[r²SCAN molecular dynamics] fluorinated (-111) facet of m-HfO2 carrying 18.3 F per nm², one impact of a neutral 25 eV Ar atom, normal incidence, impact parameters 1.14 Å to F (1.0 Å above the surface) and 1.30 Å to Hf (0.5 Å below), slab at 0 K, depth measured from the topmost host atom, positive inward (remark: one trajectory, not a mean): lattice kinetic energy of the slab at time 37.3 fs = 6.66 eV, lattice kinetic energy of the slab at time 56.1 fs = 10.16 eV, lattice kinetic energy of the slab at time 98.1 fs = 7.93 eV, lattice kinetic energy of the slab at time 116.1 fs = 9.39 eV, lattice kinetic energy of the slab at time 134.1 fs = 9.24 eV, lattice kinetic energy of the slab at time 170.1 fs = 9.86 eV
[r²SCAN molecular dynamics] Si(100)-(2×1), with one H on each dimer atom, one impact of a neutral 25 eV Ar atom, incident along the normal, on a line that passes 0.35 Å from H 1.4 Å above the top and 0.28 Å from Si at the top, slab at 0 K, depths below the host's highest atom, negative above it (remark: one trajectory, not a mean): lattice kinetic energy of the slab at time 394.8 fs = 5.47 eV